| compound | symmetry | theory | result |
|---|---|---|---|
| BaAg₂S₂ | P-3m1 | HSEsol | calculated direct gap Eg^dir 1.90 eV; mass per unit volume 5.98 g/cm^3 |
| Cs₂AgI₃ | Pnma | HSEsol | calculated band gap 3.66 eV |